DFT results

Crystal, Theory, Remark, Result
"Ba0.5Pb0.5SnO3–Ba0.5Pb0.5ZrO3 heterointerface, strained to Ba0.5Pb0.5SnO3 (001)", a dielectric-dependent hybrid with spin–orbit coupling, -, valence-band offset (first layer minus the second layer) -0.647 eV; calculated bandgap of the first layer 3.025 eV; calculated bandgap of the second layer 4.218 eV
"β-Ga2O3–β-Al0.75In0.25GaO3 heterointerface, strained to β-Ga2O3 (010)", a dielectric-dependent hybrid with spin–orbit coupling, this method failed a lab check: barrier for holes, valence-band offset (first layer minus the second layer) -0.018 eV